First-principles data

When an Ir4Co(112) slab [I4/m] is calculated with r²SCAN, the γ_surf is 3.04 J m-2.